Task: estimate the PBEsol, with HSE06's band energies result for RbInO2 [R-3m] (carriers: electrons).
Answer: μ_n from full matrix elements, maximum over axes 190 cm² V⁻¹ s⁻¹, in-plane (basal) mobility of electrons in a uniaxial crystal 190 cm² V⁻¹ s⁻¹, c-axis electron mobility 130 cm² V⁻¹ s⁻¹, weighted electron mobility μ(m*_DOS/m_e)^(3/2) 28 cm² V⁻¹ s⁻¹, electron momentum relaxation time 30 fs and absolute value of the Seebeck coefficient S at n = 10¹⁸ cm⁻³ (n-type, same model) 290 μV/K